Simulation summary

## non-crystalline SrTiO₃, reaction Ti-O + H2O → Ti-OH + H-O of one molecule with one Ti-O bond, at one 1.96 Å bond picked for a low product, with the attacked Ti bonded to 5 O, and the leaving O to 2 Ti and 1 Sr at angles of 103° and 121° to the bond
r²SCAN on r²SCAN+rVV10 geometries results
remark: barely checked against measurements; a learned potential made the glass; other bonds change too; probably about 0.2 eV too low, to judge by coupled cluster on molecules; the search is unsure in glasses with a metal; the attacked bond doesn't fully break
E_TS (vs. free gas + empty glass): 0.67 eV
barrier to reaction from the molecule's energetically most favourable state beside the bond: 0.45 eV

## hexagonal CaZn₅ (P6/mmm), r2SCAN structure
DFT-HSE06 results
ρλ along the a axis at constant λ: 12.4 ×10⁻¹⁶ Ω m²
resistivity–mean free path product for transport along c, constant-λ approximation: 11.2 ×10⁻¹⁶ Ω m²
ratio λ/⟨σ⟩ of mean free path to direction-averaged conductivity (constant λ): 11.9 ×10⁻¹⁶ Ω m²